Simulation summary

an O vacancy near the interface of nitrided SiO2 on 4H-SiC(11-20), 5.3 Å into the amorphous SiO2 from interface 1, at a site bonded to 2 Si; HISS (remark: one site in one model; shallow levels aren't counted); lowest-energy charge state throughout the 4H-SiC gap: 0.00 e